Within PET-OMAD-S (machine-learned potential), Y2RhAgAl4 (space group Amm2, no. 38) is found to have a lowest zone-center optical phonon frequency (negative if imaginary) of 103.2 cm-1.